Relaxed structures from a DFT study of these cases:
- an O vacancy with added 2 H near the interface of amorphous La2O3 on amorphous SiO2
- an O vacancy near the interface of amorphous La2O3 on amorphous SiO2

They can include metastable forms and reference structures, such as a clean host or a free molecule. Learned potentials proposed many of the starting structures, and made any amorphous part.

A periodic cell (H2La36O123Si35, charge +1, net moment 1 μB), relaxed in r2SCAN:
196
Lattice="11 0 0 0 11 0 0 0 26.0342" pbc="T T T"
O 4.571 5.766 0.021
La 4.922 10.452 0.035
Si 1.367 3.874 0.067
O 5.723 8.098 0.276
O 0.944 8.19 0.334
La 1.337 0.841 0.474
O 7.414 10.809 0.566
O 9.973 0.418 0.825
La 8.729 2.961 0.764
O 2.74 3.333 0.823
O 0.127 3.278 0.927
La 10.345 6.425 0.872
O 3.042 10.443 1.097
La 2.824 7.053 1.375
O 6.064 3.251 1.545
O 8.79 4.964 2.174
O 5.405 10.557 2.437
La 7.243 8.976 2.461
O 0.924 6.11 2.568
O 9.535 8.35 2.605
La 6.469 5.303 2.761
O 8.587 2.002 2.852
O 4.122 5.746 2.918
O 1.26 0.819 2.95
La 2.748 3.844 3.288
La 10.032 10.99 3.288
La 6.325 1.554 3.419
O 2.75 8.298 3.405
La 3.188 10.604 3.452
O 6.427 7.455 4.015
O 3.949 2.095 4.066
La 9.636 3.883 4.187
La 0.185 7.537 4.215
O 7.914 10.248 4.397
O 6.916 3.969 4.524
O 0.989 3.664 4.793
La 4.048 7.127 4.95
O 0.287 9.793 5.041
O 10.118 1.63 5.054
O 3.591 4.895 5.567
O 9.956 5.785 5.598
La 1.299 1.48 5.65
O 6.222 1.325 5.786
O 1.804 7.333 6.085
La 7.501 8.456 6.056
O 2.993 10.679 6.11
La 5.34 3.483 6.228
La 8.41 0.966 6.419
La 1.433 5.07 6.722
O 5.36 8.154 6.819
La 1.335 9.376 7.074
O 1.592 2.699 7.614
O 8.665 3.029 7.61
O 7.383 10.262 7.637
La 4.962 10.596 7.58
La 8.773 5.567 7.794
O 10.633 0.205 7.866
O 8.945 7.902 7.851
O 6.195 4.901 8.039
O 5.067 1.961 8.317
O 10.877 5.057 8.54
O 3.129 9.125 8.609
O 2.869 5.291 8.757
La 10.612 2.566 9.022
La 4.63 6.873 8.976
La 9.269 9.823 9.218
La 3.199 2.908 9.325
La 7.002 2.979 9.343
O 4.992 9.384 9.842
O 8.845 1.385 10.097
O 8.442 4.679 10.136
La 1.083 5.865 10.419
O 0.16 8.798 10.544
O 1.142 3.523 10.645
O 2.619 1.065 10.809
O 2.999 7.102 10.928
La 2.515 9.644 10.878
O 6.016 6.807 11.073
O 4.122 3.766 11.506
O 8.404 9.866 11.485
O 6.467 2.399 11.701
La 6.242 8.914 11.78
La 8.01 5.439 12.148
La 8.523 1.203 12.296
La 2.026 2.498 12.49
Si 5.348 3.278 12.463
H 4.037 8.959 12.476
O 10.611 6.281 12.614
La 4.144 6.275 12.743
La 10.216 8.798 12.708
O 10.996 1.515 13.008
O 5.949 4.623 13.113
O 1.882 5.045 13.114
O 1.44 9.732 13.103
O 8.83 3.454 13.265
O 8.17 7.631 13.372
O 4.583 2.345 13.61
Si 0.55 5.662 13.793
O 5.702 7.696 13.954
O 9.565 10.728 14.092
O 3.403 0.194 14.232
Si 10.648 0.857 14.465
Si 2.083 10.248 14.471
O 6.101 0.392 14.643
Si 7.15 7.757 14.635
Si 4.632 1.146 14.707
Si 9.46 3.564 14.741
O 10.731 4.594 14.715
O 0.984 6.916 14.814
O 0.992 0.247 15.196
O 9.974 2.114 15.3
O 3.512 6.391 15.387
O 2.542 8.969 15.366
O 7.398 9.193 15.369
O 8.276 4.122 15.721
Si 2.234 7.423 15.711
O 7.48 6.632 15.759
Si 6.751 10.543 15.914
H 4.402 1.691 16.045
O 5.659 4.813 16.164
Si 7.254 5.175 16.401
Si 4.237 5.457 16.567
O 7.843 0.417 16.717
O 3.128 4.331 16.933
O 5.481 10.249 16.879
O 2.077 7.372 17.326
O 0.975 2.929 17.729
O 4.474 6.456 17.819
O 7.588 5.182 17.998
Si 8.309 1.174 18.065
O 9.916 1.36 18.138
O 7.577 2.61 18.193
Si 2.394 3.566 18.162
Si 3.324 7.465 18.383
Si 5.196 9.903 18.433
O 3.91 8.947 18.504
O 3.414 2.398 18.609
Si 10.771 2.586 18.768
O 9.765 3.855 18.933
Si 8.141 3.959 18.906
O 6.535 9.187 19.044
O 4.849 0.264 19.237
O 7.876 0.371 19.387
O 1.994 4.567 19.377
Si 3.771 1.333 19.771
O 2.87 6.97 19.826
Si 7.61 9.927 20.019
O 0.399 2.206 20.222
O 9.05 9.211 20.247
O 2.44 0.549 20.252
O 7.606 4.063 20.426
Si 2.534 5.56 20.53
O 4.4 2.193 20.996
Si 1.114 1.018 21.075
O 3.873 4.856 21.095
O 0.356 8.229 21.204
O 0.042 10.823 21.156
Si 10.27 9.421 21.321
O 6.82 10.122 21.408
O 1.504 5.946 21.73
Si 4.395 3.55 21.873
Si 7.448 3.812 22.006
Si 1.354 7.494 22.251
O 2.885 8.092 22.257
O 5.874 3.85 22.415
O 1.647 1.527 22.519
O 8.019 2.358 22.483
O 8.15 5 22.825
O 9.57 9.403 22.769
Si 6.322 10.072 22.909
O 4.771 9.678 23.14
O 3.479 3.342 23.197
Si 3.887 8.351 23.477
O 6.404 0.532 23.603
Si 2.457 2.174 23.769
O 4.923 7.171 23.839
O 0.834 7.769 23.756
O 7.193 9.003 23.751
Si 7.583 1.639 23.881
O 9.024 7.111 24.046
Si 8.778 8.687 23.954
Si 8.332 5.656 24.289
O 8.83 0.844 24.567
O 1.35 2.945 24.696
O 0.981 10.339 24.748
O 3.388 1.319 24.781
O 7.015 2.696 24.932
O 3.051 8.651 24.851
Si 1.345 8.819 24.949
O 6.896 5.942 25.032
O 9.244 4.859 25.307
Si 5.549 6.819 25.323
O 9.207 9.296 25.389
La 4.877 3.489 25.674
O 1.38 5.451 25.915
Si 8.853 10.82 25.878

A periodic cell (H2La36O123Si35, charge +1, net moment 1 μB), relaxed in r2SCAN:
196
Lattice="11 0 0 0 11 0 0 0 26.0342" pbc="T T T"
O 4.549 5.792 0.022
La 4.899 10.47 0.031
Si 1.363 3.889 0.056
O 5.722 8.114 0.267
O 0.92 8.206 0.33
La 1.337 0.856 0.472
O 7.407 10.851 0.555
O 9.964 0.454 0.817
La 8.725 2.982 0.772
O 2.739 3.348 0.81
O 0.124 3.3 0.921
La 10.33 6.432 0.865
O 3.018 10.416 1.087
La 2.808 7.087 1.358
O 6.057 3.296 1.535
O 8.795 4.97 2.176
La 7.253 9.021 2.436
O 5.382 10.607 2.418
O 0.93 6.116 2.551
O 9.504 8.294 2.557
La 6.462 5.375 2.735
O 1.291 0.875 2.933
O 8.572 2.041 2.884
O 4.107 5.776 2.924
La 10.052 0.042 3.287
La 2.721 3.906 3.261
La 6.301 1.606 3.382
O 2.7 8.313 3.389
La 3.174 10.594 3.452
O 6.391 7.521 3.987
O 3.907 2.185 4.151
La 9.62 3.913 4.205
La 0.181 7.567 4.183
O 7.926 10.264 4.369
O 6.889 4.101 4.516
O 0.989 3.738 4.791
O 0.26 9.813 4.934
La 4.005 7.157 4.956
O 10.195 1.663 5.056
La 1.401 1.561 5.605
O 3.554 4.951 5.619
O 6.323 1.477 5.698
O 9.972 5.778 5.652
La 7.457 8.483 6.018
O 2.983 10.675 6.047
O 1.764 7.358 6.067
La 5.315 3.502 6.18
La 8.433 0.975 6.367
La 1.385 5.136 6.724
O 5.306 8.143 6.81
La 1.264 9.434 7.049
O 1.596 2.731 7.641
O 8.688 3.038 7.602
O 7.386 10.287 7.56
La 4.872 10.469 7.733
La 8.767 5.567 7.816
O 8.884 7.895 7.817
O 10.559 0.185 7.938
O 6.163 4.914 8.088
O 5.019 1.964 8.321
O 10.88 5.096 8.613
O 2.908 9.419 8.65
O 2.832 5.374 8.858
La 10.582 2.554 9.011
La 4.804 6.855 8.988
La 9.128 9.794 9.187
La 6.994 2.925 9.311
La 3.228 3.076 9.284
O 5.514 9.063 9.659
O 8.813 1.373 10.106
O 8.438 4.612 10.132
La 1.069 5.919 10.443
O 0.159 8.572 10.593
O 1.199 3.431 10.665
La 2.387 9.481 10.828
O 2.93 1.049 10.947
O 3.044 7.23 11.09
H 3.832 0.788 11.229
O 5.974 6.604 11.17
O 8.446 9.853 11.513
O 4.107 3.783 11.579
O 6.436 2.377 11.677
La 6.302 8.865 11.685
La 7.981 5.387 12.136
La 8.488 1.172 12.301
Si 5.342 3.226 12.495
La 1.986 2.64 12.606
O 10.575 6.234 12.657
La 10.163 8.738 12.749
La 4.205 6.15 12.782
O 0.047 1.486 13.036
O 1.857 5.037 13.141
O 1.432 9.661 13.125
O 5.972 4.518 13.214
O 8.84 3.405 13.263
O 8.106 7.576 13.39
O 4.531 2.276 13.594
Si 0.517 5.637 13.835
O 5.602 7.734 13.936
O 9.551 10.709 14.083
O 3.384 0.124 14.276
Si 10.64 0.821 14.477
Si 2.054 10.197 14.497
Si 7.057 7.747 14.623
O 6.098 0.408 14.684
Si 4.604 1.098 14.72
Si 9.442 3.523 14.747
O 10.745 4.519 14.732
O 0.949 6.87 14.866
O 0.959 0.186 15.228
O 9.949 2.072 15.311
O 3.493 6.34 15.409
O 2.526 8.915 15.383
O 7.354 9.172 15.363
O 8.26 4.124 15.701
Si 2.218 7.375 15.739
O 7.352 6.613 15.751
Si 6.732 10.525 15.932
H 4.35 1.679 16.039
O 5.622 4.738 16.192
Si 7.212 5.146 16.393
Si 4.212 5.407 16.594
O 7.839 0.369 16.747
O 3.088 4.294 16.949
O 5.455 10.237 16.889
O 2.066 7.329 17.352
O 0.956 2.89 17.75
O 4.459 6.408 17.841
O 7.577 5.164 17.983
Si 8.291 1.15 18.085
O 9.897 1.33 18.166
O 7.565 2.593 18.187
Si 2.367 3.538 18.189
Si 3.317 7.429 18.402
Si 5.181 9.88 18.442
O 3.905 8.911 18.51
O 3.4 2.385 18.641
Si 10.75 2.561 18.789
O 9.748 3.835 18.937
Si 8.126 3.945 18.9
O 6.528 9.172 19.04
O 4.827 0.235 19.252
O 7.844 0.37 19.416
O 1.959 4.552 19.392
Si 3.757 1.308 19.793
O 2.862 6.947 19.847
Si 7.594 9.912 20.026
O 0.379 2.193 20.245
O 9.039 9.205 20.242
O 2.422 0.53 20.267
O 7.586 4.066 20.417
Si 2.512 5.538 20.546
O 4.398 2.162 21.017
Si 1.099 1.003 21.093
O 3.853 4.822 21.091
O 0.337 8.213 21.203
O 0.028 10.808 21.173
Si 10.253 9.407 21.325
O 6.797 10.083 21.412
O 1.494 5.937 21.751
Si 4.388 3.529 21.878
Si 7.438 3.825 22
Si 1.339 7.491 22.256
O 2.867 8.1 22.256
O 5.865 3.851 22.413
O 1.642 1.518 22.529
O 8.021 2.378 22.478
O 8.131 5.025 22.813
O 9.542 9.389 22.766
Si 6.305 10.079 22.916
O 3.477 3.332 23.205
O 4.75 9.694 23.15
Si 3.869 8.362 23.477
O 6.397 0.551 23.578
Si 2.45 2.168 23.777
O 4.91 7.184 23.832
O 0.813 7.778 23.755
O 7.172 9.022 23.776
Si 7.577 1.653 23.872
Si 8.756 8.698 23.97
O 8.995 7.122 24.077
Si 8.307 5.66 24.288
O 8.827 0.855 24.547
O 1.342 2.947 24.693
O 0.967 10.352 24.74
O 3.379 1.314 24.791
O 3.031 8.653 24.849
O 7.009 2.703 24.929
Si 1.325 8.833 24.945
O 6.866 5.932 25.027
O 9.22 4.855 25.299
Si 5.534 6.835 25.319
O 9.198 9.32 25.393
La 4.878 3.521 25.662
O 1.377 5.464 25.893
Si 8.847 10.85 25.869

A periodic cell (H2La36O123Si35, charge +2), relaxed in r2SCAN:
196
Lattice="11 0 0 0 11 0 0 0 26.0342" pbc="T T T"
La 4.897 10.518 0.087
O 4.724 5.843 0.291
O 5.826 8.197 0.306
La 1.328 0.944 0.374
O 0.912 8.232 0.374
O 7.417 10.922 0.639
O 2.721 3.461 0.721
O 9.976 0.525 0.82
La 8.71 3.07 0.766
O 0.129 3.402 0.893
La 10.255 6.515 0.876
O 2.971 10.525 1.075
La 2.745 7.048 1.394
O 5.923 3.233 1.546
O 8.633 5.033 2.175
La 7.288 9.037 2.454
O 5.327 10.634 2.458
O 0.818 6.101 2.577
O 9.545 8.316 2.552
La 6.205 5.351 2.73
O 1.321 1.211 2.87
O 8.535 2.111 2.864
La 2.301 3.901 3.126
O 3.879 5.668 3.179
La 10.1 0.236 3.259
O 2.553 8.337 3.305
La 6.365 1.582 3.359
La 3.002 10.612 3.428
O 6.309 7.538 3.935
La 0.2 7.668 4.176
La 9.366 4.148 4.286
O 8.06 10.308 4.347
O 6.79 3.958 4.459
O 3.441 2.565 4.674
O 0.567 10.089 4.835
O 10.136 1.871 4.98
O 0.833 4.074 4.966
La 4.027 7.461 5.033
O 9.325 6.246 5.535
La 1.298 1.833 5.639
O 6.132 1.291 5.69
O 3.414 10.046 5.764
La 7.64 8.346 5.99
La 5.214 3.517 6.167
O 1.643 7.501 6.153
La 8.444 1.014 6.327
O 4.001 5.569 6.433
O 5.506 8.174 6.844
La 1.694 5.261 6.97
La 1.418 9.688 6.96
La 5.04 10.667 7.34
O 7.461 10.336 7.543
O 8.73 3.051 7.56
O 10.555 0.29 7.696
O 1.63 2.846 7.673
La 8.827 5.6 7.886
O 6.437 4.869 8.069
O 8.649 7.864 8.08
O 5.122 2.062 8.226
O 2.826 10.906 8.519
O 10.995 5.145 8.631
La 4.973 6.58 8.624
La 10.578 2.641 9.03
O 2.894 5.637 9.057
La 9.242 9.879 9.155
La 7.046 2.902 9.312
La 3.139 2.266 9.39
O 4.678 8.855 9.991
O 8.868 1.309 10.064
O 8.609 4.465 10.19
O 0.199 8.92 10.419
La 1.22 5.711 10.554
O 1.209 3.364 10.692
La 2.438 9.796 10.659
H 3.743 7.66 10.844
O 2.752 0.951 11.25
O 6.109 6.525 11.172
O 8.348 9.748 11.402
O 4.115 3.603 11.546
O 3.077 7.321 11.495
O 6.373 2.064 11.607
La 6.237 8.698 11.642
La 8.101 5.319 12.155
La 8.498 1.062 12.261
Si 5.353 3.007 12.42
La 10.247 8.731 12.601
La 1.984 2.503 12.677
O 10.651 6.232 12.651
O 10.948 1.393 12.901
La 4.341 5.898 12.909
O 1.516 9.578 12.992
O 6.082 4.302 13.068
O 1.919 5.004 13.145
O 8.82 3.29 13.247
O 8.172 7.58 13.307
O 4.58 2.189 13.645
Si 0.566 5.588 13.835
O 5.684 7.674 13.887
O 9.646 10.557 14.065
O 3.584 10.869 14.121
Si 10.691 0.737 14.376
Si 2.15 10.112 14.354
O 10.756 4.429 14.646
Si 7.157 7.705 14.57
O 6.187 0.325 14.673
Si 4.661 0.947 14.69
Si 9.467 3.415 14.712
O 0.967 6.767 14.919
O 1.132 0.236 15.01
O 10.015 1.969 15.249
O 2.501 8.86 15.329
O 3.546 6.321 15.407
O 7.417 9.091 15.38
O 7.471 6.507 15.625
O 8.302 4.01 15.695
Si 2.241 7.33 15.736
Si 6.812 10.459 15.941
H 4.283 1.437 16.016
O 5.662 4.744 16.139
Si 7.274 5.082 16.347
Si 4.263 5.4 16.609
O 7.908 0.323 16.748
O 5.534 10.185 16.898
O 3.142 4.288 16.957
O 2.119 7.313 17.349
O 0.988 2.906 17.726
O 7.607 5.127 17.941
O 4.51 6.404 17.85
Si 8.339 1.121 18.085
O 9.942 1.324 18.144
O 7.596 2.558 18.193
Si 2.393 3.547 18.191
Si 3.361 7.429 18.404
O 3.94 8.913 18.505
Si 5.224 9.871 18.454
O 3.417 2.392 18.656
Si 10.785 2.561 18.765
O 9.774 3.826 18.923
Si 8.152 3.924 18.887
O 6.55 9.162 19.094
O 4.862 0.245 19.231
O 7.905 0.343 19.421
O 1.972 4.573 19.38
Si 3.792 1.308 19.793
O 2.887 6.967 19.851
Si 7.616 9.911 20.071
O 0.423 2.191 20.215
O 2.465 0.522 20.279
O 9.045 9.187 20.326
O 7.616 4.072 20.407
Si 2.533 5.553 20.537
O 4.436 2.165 21.019
O 3.889 4.835 21.043
Si 1.128 1.006 21.074
O 0.054 10.816 21.169
O 0.37 8.224 21.258
Si 10.285 9.418 21.372
O 6.797 10.142 21.441
Si 4.419 3.553 21.846
O 1.529 5.938 21.76
Si 7.46 3.853 21.993
Si 1.372 7.483 22.297
O 2.908 8.072 22.323
O 5.885 3.884 22.405
O 1.65 1.55 22.509
O 8.023 2.404 22.497
O 8.148 5.061 22.807
O 9.604 9.438 22.831
Si 6.312 10.098 22.947
O 3.487 3.391 23.17
O 4.776 9.668 23.22
O 6.386 0.571 23.622
Si 3.883 8.348 23.561
Si 2.447 2.243 23.732
O 0.844 7.767 23.799
O 7.201 9.038 23.779
Si 7.567 1.684 23.886
O 4.876 7.146 23.981
Si 8.783 8.741 24.004
O 9.027 7.162 24.112
Si 8.335 5.695 24.28
O 8.809 0.886 24.575
O 1.316 3.039 24.619
O 0.955 10.352 24.747
O 3.352 1.399 24.776
O 7.005 2.744 24.941
O 3.035 8.677 24.921
O 6.904 5.959 25.044
Si 1.329 8.84 24.981
O 9.253 4.886 25.284
Si 5.608 6.875 25.431
O 9.171 9.361 25.45
La 4.869 3.563 25.62
O 1.357 5.563 25.864
Si 8.837 10.902 25.907
Si 1.334 3.983 26.004

A periodic cell (H2La36O123Si35, charge +2), relaxed in r2SCAN:
196
Lattice="11 0 0 0 11 0 0 0 26.0342" pbc="T T T"
O 4.726 5.865 0.213
O 5.802 8.222 0.226
O 0.997 8.254 0.282
La 1.378 0.86 0.429
O 7.48 10.919 0.521
O 2.87 3.362 0.722
La 8.855 3.041 0.812
La 10.434 6.506 0.826
O 10.029 0.459 0.871
O 0.29 3.373 0.946
O 3.054 10.439 1.02
La 2.905 7.321 1.37
O 6.226 3.337 1.485
O 8.902 4.982 2.295
La 7.277 9.069 2.323
O 5.431 10.783 2.265
O 1.056 6.262 2.501
O 9.511 8.275 2.488
La 6.433 5.396 2.731
O 1.336 0.875 2.958
O 8.758 2.093 2.976
La 2.368 4.167 3.037
O 4.049 5.753 3.108
La 6.518 1.598 3.297
O 2.947 8.535 3.311
La 10.139 0.002 3.368
La 3.317 10.743 3.375
O 6.427 7.553 3.907
O 7.859 10.507 4.067
La 10.867 7.322 4.279
La 9.437 3.948 4.364
O 3.562 2.758 4.498
O 6.892 4.003 4.452
O 0.837 4.239 4.884
La 4.094 7.339 4.96
O 10.399 1.546 5.175
O 10.309 9.364 5.353
O 6.256 1.438 5.614
La 1.616 1.932 5.58
O 9.227 6.145 5.561
O 2.771 10.803 5.809
O 1.695 7.437 5.894
La 7.729 8.368 5.915
La 5.285 3.526 6.135
La 8.398 0.961 6.243
O 4.003 5.544 6.494
O 5.424 8.312 6.694
La 1.201 9.524 6.87
La 1.701 5.361 6.985
O 7.562 10.316 7.475
O 1.607 2.924 7.721
O 8.884 2.867 7.656
La 4.957 10.434 7.717
La 8.827 5.489 7.929
O 6.364 4.776 8.098
O 8.16 7.64 8.126
O 5.015 1.987 8.288
O 0.054 5.862 8.526
La 5.133 6.715 8.636
O 2.861 9.533 8.555
O 10.996 10.828 8.678
La 10.729 2.24 9.203
O 2.998 5.542 9.247
La 7.085 2.763 9.283
La 8.887 9.619 9.334
La 3.259 3.089 9.38
O 5.681 9.198 9.591
O 8.783 1.202 10.16
O 8.506 4.461 10.162
La 1.682 10.063 10.394
La 1.033 6.112 10.523
O 2.195 1.328 10.631
O 0.944 3.734 10.675
O 10.789 8.523 10.675
O 5.884 6.607 11.134
O 6.325 2.196 11.644
O 3.016 7.805 11.592
O 8.174 9.761 11.625
O 4.028 3.667 11.654
La 5.992 8.825 11.698
La 7.99 5.301 12.123
H 2.499 8.278 12.277
La 8.381 1.056 12.366
La 1.79 2.678 12.479
Si 5.296 3.085 12.506
O 10.511 6.219 12.717
La 4.21 6 12.762
La 10.004 8.662 12.843
O 10.903 1.362 12.867
O 1.402 9.567 12.939
O 5.984 4.396 13.144
O 1.859 5.112 13.107
O 8.802 3.33 13.264
O 7.974 7.459 13.331
O 4.509 2.202 13.662
Si 0.508 5.622 13.846
O 3.532 10.85 13.944
O 5.508 7.631 13.985
O 9.577 10.622 14.156
Si 2.102 10.104 14.272
Si 10.675 0.767 14.379
Si 4.559 0.914 14.641
Si 6.991 7.661 14.609
O 6.101 0.325 14.653
Si 9.461 3.457 14.723
O 10.788 4.418 14.667
O 0.902 6.816 14.922
O 1.118 0.226 14.976
O 10.027 2.013 15.244
O 2.508 8.85 15.227
O 7.349 9.103 15.298
O 3.475 6.273 15.373
O 8.308 4.072 15.705
O 7.372 6.557 15.74
Si 2.224 7.337 15.704
Si 6.768 10.462 15.907
H 4.108 1.298 15.978
O 5.645 4.698 16.158
Si 7.238 5.09 16.386
Si 4.24 5.383 16.567
O 7.88 0.342 16.678
O 5.53 10.167 16.905
O 3.133 4.278 16.965
O 2.12 7.375 17.317
O 1.016 2.865 17.728
O 4.509 6.425 17.777
Si 8.348 1.109 18.026
O 7.594 5.107 17.976
O 9.952 1.309 18.084
O 7.606 2.541 18.184
Si 2.426 3.496 18.192
Si 3.368 7.428 18.371
O 3.957 8.903 18.538
Si 5.251 9.844 18.466
O 3.469 2.342 18.617
Si 10.798 2.525 18.747
O 9.791 3.794 18.908
Si 8.168 3.898 18.892
O 6.581 9.117 19.081
O 4.918 0.216 19.256
O 7.941 0.296 19.345
O 2.025 4.479 19.423
Si 3.84 1.289 19.785
O 2.901 6.904 19.799
Si 7.679 9.873 20.017
O 0.42 2.139 20.2
O 2.505 0.512 20.265
O 9.115 9.156 20.253
O 7.655 4.043 20.42
Si 2.592 5.505 20.531
O 4.477 2.161 21.002
Si 1.166 0.982 21.063
O 3.96 4.829 21.066
O 0.429 8.183 21.178
O 0.114 10.773 21.161
Si 10.342 9.373 21.315
O 6.915 10.133 21.411
O 1.595 5.912 21.753
Si 4.474 3.53 21.859
Si 7.519 3.818 22.006
Si 1.44 7.473 22.228
O 2.971 8.079 22.232
O 5.944 3.839 22.43
O 1.699 1.536 22.492
O 8.107 2.373 22.483
O 8.208 5.019 22.835
O 9.657 9.362 22.772
Si 6.421 10.066 22.908
O 4.868 9.664 23.135
O 3.548 3.348 23.184
Si 3.954 8.354 23.465
O 6.521 0.522 23.619
Si 2.516 2.18 23.732
O 0.909 7.787 23.724
O 7.273 8.973 23.738
Si 7.691 1.654 23.886
O 4.931 7.143 23.893
Si 8.857 8.694 23.974
O 9.108 7.118 24.127
Si 8.385 5.667 24.303
O 8.965 0.888 24.555
O 1.399 2.958 24.65
O 3.435 1.311 24.741
O 1.004 10.383 24.693
O 3.1 8.717 24.811
O 7.121 2.71 24.938
Si 1.397 8.87 24.887
O 6.94 5.961 25.033
O 9.285 4.87 25.339
Si 5.625 6.884 25.364
O 9.263 9.344 25.398
La 5.017 3.604 25.622
O 1.507 5.501 25.865
Si 8.936 10.882 25.873
Si 1.486 3.922 26.014
La 4.946 10.582 25.96

A periodic cell (H2La36O123Si35, charge +2), relaxed in r2SCAN:
196
Lattice="11 0 0 0 11 0 0 0 26.0342" pbc="T T T"
La 4.881 10.472 0.027
Si 1.347 3.894 0.068
O 4.582 5.783 0.089
O 5.726 8.119 0.296
O 0.907 8.192 0.346
La 1.307 0.867 0.458
O 7.391 10.841 0.583
O 9.948 0.448 0.83
La 8.697 2.975 0.76
O 2.722 3.359 0.827
O 0.103 3.32 0.935
La 10.314 6.42 0.86
O 2.997 10.457 1.089
La 2.783 7.052 1.368
O 6.057 3.263 1.539
O 8.742 4.999 2.182
La 7.22 9.003 2.443
O 5.366 10.588 2.445
O 0.881 6.107 2.578
O 9.505 8.397 2.63
La 6.411 5.318 2.741
O 8.556 2.039 2.863
O 1.269 0.942 2.975
O 4.061 5.742 2.963
La 10.014 0.035 3.284
La 2.663 3.853 3.274
La 6.302 1.571 3.399
O 2.665 8.312 3.396
La 3.12 10.612 3.437
O 6.386 7.492 4.015
O 4.025 2.285 4.141
La 9.577 3.933 4.196
La 0.178 7.594 4.19
O 7.886 10.281 4.425
O 6.92 4.012 4.538
O 0.955 3.709 4.861
La 3.999 7.162 4.945
O 0.282 9.863 4.968
O 10.067 1.68 5.06
La 1.216 1.541 5.703
O 3.561 4.976 5.686
O 9.954 5.808 5.672
O 6.172 1.324 5.815
La 7.438 8.493 6.031
O 2.971 10.742 5.958
O 1.778 7.378 6.112
La 5.287 3.495 6.156
La 8.387 0.981 6.422
La 1.409 5.134 6.75
O 5.293 8.152 6.829
La 1.306 9.445 7.051
La 4.824 10.734 7.434
O 8.668 3.066 7.615
O 1.52 2.77 7.714
O 7.335 10.295 7.679
O 10.582 0.224 7.837
La 8.803 5.623 7.81
O 8.858 7.938 7.87
O 6.224 4.999 8.115
O 4.981 2.045 8.297
O 2.967 9.769 8.635
O 10.92 5.229 8.652
O 2.916 5.401 8.938
La 4.871 6.801 8.939
H 6.472 9.476 8.927
La 10.547 2.706 9.115
La 9.279 9.857 9.202
La 6.99 2.968 9.302
La 3.152 2.932 9.398
O 5.78 9.205 9.584
O 8.847 1.34 10.105
O 8.535 4.525 10.162
La 1.205 5.976 10.444
O 0.222 8.804 10.558
O 1.127 3.624 10.726
La 2.39 9.783 10.799
O 2.643 1.178 11
O 6.186 6.653 11.142
O 3.326 7.478 11.116
O 8.471 9.793 11.506
O 4.142 3.83 11.572
O 6.481 2.392 11.653
La 6.425 8.785 11.784
La 8.082 5.351 12.158
La 8.534 1.168 12.297
Si 5.378 3.245 12.463
H 5.033 10.941 12.453
La 1.966 2.615 12.604
O 10.598 6.287 12.654
La 4.23 6.166 12.78
La 10.239 8.767 12.763
O 0.011 1.431 13.017
O 1.92 5.149 13.086
O 1.512 9.632 13.136
O 6.007 4.532 13.194
O 8.854 3.366 13.28
O 8.109 7.636 13.388
O 4.613 2.199 13.527
Si 4.826 0.612 13.776
Si 0.563 5.664 13.808
O 5.627 7.814 13.941
O 9.566 10.669 14.115
O 3.44 0.075 14.359
Si 10.655 0.795 14.485
Si 2.087 10.164 14.53
O 6.197 0.325 14.593
O 10.812 4.481 14.644
Si 7.083 7.765 14.659
Si 9.494 3.505 14.752
O 0.957 6.862 14.887
O 0.995 0.176 15.213
O 10.001 2.059 15.319
O 3.523 6.323 15.401
O 2.544 8.886 15.417
O 7.37 9.145 15.469
O 8.333 4.131 15.71
O 7.373 6.574 15.707
Si 2.239 7.341 15.761
Si 6.745 10.539 15.949
O 5.655 4.716 16.18
Si 7.242 5.123 16.392
Si 4.242 5.381 16.594
O 7.843 0.423 16.723
O 3.114 4.274 16.94
O 5.447 10.323 16.881
O 2.09 7.278 17.368
O 0.957 2.909 17.753
O 4.492 6.387 17.836
O 7.595 5.175 17.98
Si 8.291 1.172 18.088
O 9.897 1.35 18.171
O 7.566 2.614 18.196
Si 2.377 3.541 18.189
Si 3.355 7.412 18.402
Si 5.179 9.902 18.424
O 3.924 8.903 18.452
O 3.395 2.381 18.654
Si 10.755 2.578 18.797
Si 8.132 3.961 18.914
O 9.754 3.852 18.951
O 6.531 9.188 19.008
O 4.811 0.226 19.273
O 7.837 0.374 19.406
O 1.981 4.579 19.375
Si 3.746 1.305 19.808
O 2.918 6.958 19.861
Si 7.584 9.916 20.018
O 2.41 0.528 20.283
O 0.386 2.209 20.251
O 9.03 9.214 20.251
O 7.583 4.08 20.427
Si 2.527 5.55 20.545
O 4.386 2.156 21.036
Si 1.088 1.012 21.101
O 3.851 4.819 21.104
O 0.339 8.234 21.214
O 0.007 10.828 21.182
Si 10.245 9.419 21.332
O 6.772 10.071 21.401
O 1.493 5.951 21.737
Si 4.384 3.527 21.889
Si 7.433 3.827 22.008
Si 1.336 7.497 22.261
O 2.866 8.098 22.279
O 5.861 3.845 22.425
O 1.627 1.526 22.542
O 8.018 2.379 22.486
O 8.124 5.026 22.825
O 9.542 9.393 22.779
Si 6.3 10.063 22.912
O 3.473 3.338 23.222
O 4.75 9.68 23.183
Si 3.861 8.351 23.505
O 6.397 0.535 23.577
Si 2.439 2.178 23.782
O 0.811 7.772 23.767
O 7.169 9.002 23.768
Si 7.566 1.647 23.872
O 4.889 7.166 23.878
Si 8.754 8.694 23.974
O 9.007 7.119 24.094
Si 8.308 5.661 24.296
O 8.81 0.859 24.572
O 1.331 2.955 24.707
O 3.362 1.321 24.803
O 0.95 10.343 24.762
O 6.985 2.694 24.929
O 3.021 8.652 24.877
O 6.875 5.939 25.048
Si 1.313 8.823 24.96
O 9.22 4.851 25.306
Si 5.541 6.832 25.354
O 9.177 9.315 25.406
La 4.864 3.51 25.661
O 1.366 5.472 25.911
Si 8.828 10.842 25.884
